formula, symmetry, case, observed, functional, result
CdI2-type MgBr2, -, "In-on-Mg substitution (In_Mg), 25% In doping, -0.5% biaxial strain in the (0001) plane", undoped MgBr2 (P-3m1): band gap 8.2 eV, r2SCAN+rVV10, theoretical largest Eg near the Fermi energy 2.257 eV; theoretical energy gap between occupied and unoccupied states 0.000 eV
AuHO2, "Pmn2_1, no. 31", -, -, MACE-MPA-0 (machine-learned potential), formation energy per atom -0.43 eV atom⁻¹
ZnTe, F-43m, "(110) surface, 6.6 Å film", bulk ZnTe (F-43m): band gap 2.26 eV (298 K), HSE06@PBE, theoretical minimum direct band gap 2.544 eV
Au, "Fm-3m, no. 225", "(111) surface, thickness t = 7.2 Å", -, DFT (LDA), electronic DOS in a window of about ±0.2 eV centered on the Fermi energy 0.332 states/eV per atom
HfO2, Pbca, "(001) surface, 5.1 Å film", -, DFT-PBE, mean nearest-neighbour distance 2.025 Å; distance between the top and bottom atomic planes of the slab 4.299 Å; shortest interatomic distance 1.943 Å
CuCoSi2, "Pmc2_1, no. 26", "(010) surface, thickness t = 17.3 Å", -, DFT (LDA), WF 4.10 eV
TiSi, "Cmmm, no. 65", "(100) surface, thickness t = 3.6 Å", -, DFT (LDA), WF 3.97 eV
B2 AgLu, -, "Ni-on-Ag substitution (Ni_Ag), 1-in-16 replacement", -, DFT-PBE, electronic DOS in a window of about ±0.4 eV centered on the Fermi energy 0.597 states/eV per atom
1T-SnSSe, -, "2D form, 2 ML", -, rev-vdW-DF2, effective mass of electrons 0.34 m_e
ordered Hf0.5Ti0.5N, "P4/mmm, no. 123", -, -, DFT-PBEsol, compression modulus 290 GPa
NaCl-type CdS, -, "(001) surface, thickness t = 8.1 Å", -, DFT-PBEsol, surface energy γ 0.40 J m-2
PdRuGe2, "P2_1, no. 4", "(100) surface, thickness t = 14.7 Å", -, PET-OMat-S (machine-learned potential), surface energy γ 0.87 J m-2